formula	space group	system	theory	remark	result	experiment
NbW3Si8	C2/m	-	MACE-MPA-0 (machine-learned potential)	without LO-TO splitting	top zone-centre optical mode 398 cm⁻¹	-
cubic SrTiO3	Pm-3m	-	r²SCAN	-	theoretical E_g^dir 2.611 eV	smallest direct gap = 3.75 eV (cubic perovskite, Γ-Γ)
Sr3ZnO4	Pm-3m	-	rigid-ion Morse (force field)	without LO-TO splitting	top zone-centre optical mode 485 cm⁻¹	-
ZnSiPBi	R3m	external pressure of 1.5 GPa	AM05	-	average volume per atom 23.8 Å³ per atom	-
YScIn2N4	Pmm2	+0.8% [100] uniaxial strain	optB88-vdW	-	electron band mass 0.18 m_e	-
wurtzite GaN	-	-	PET-OMat-S (machine-learned potential)	-	lowest zone-center optical phonon frequency (negative if imaginary) 146.2 cm⁻¹	-
GeTiO4	F-43m	(001) in-plane biaxial strain of -1.5%	rigid-ion Morse (force field)	-	average volume per atom 21.8 Å³ per atom	-
TiPt2NiSi4	Pm	(010) in-plane biaxial strain of +1%	PBE	-	average volume per atom 14.9 Å³ per atom	-
CdPbAsCl	P3m1	external pressure of 1.5 GPa	vdW-DF-cx	-	electronic DOS in a window of about ±0.2 eV centered on the Fermi energy 0.211 states/eV per atom	-
YNbO4	P21	external pressure of 3 GPa	PBEsol	-	unit cell dimension a 5.123 angstrom; b-axis length 5.164 angstrom; c-axis lattice parameter 5.273 angstrom; mass per unit volume 5.905 g/cc; mean NN distance 2.019 angstrom; minimum distance from O to its nearest neighbors 1.943 angstrom	YNbO4 (C2/c) at ambient pressure: density = 5.52 g/cm³
TaNb3P4	C2	[100] axis strained by +2%, remaining dimensions unchanged	LDA	-	elastic strain energy 8.831 meV atom⁻¹; longitudinal stress in uniaxial tension (+) or compression (−) 8.911 GPa	-
L12 PtNi3	Pm-3m	-	PBEsol	-	average volume per atom 11.7 Å³ per atom	-